CrPS<sub>4</sub> (space group C2/m), FM by HSE06 hybrid DFT → magnetic moment 0.50 μB/atom
ScSbSe<sub>2</sub>Te, sheet, isotropic in-plane strain of +0.5% by HSEsol (remark: doubtful) → E<sub>vac</sub> − E<sub>CBM</sub> 4.93 eV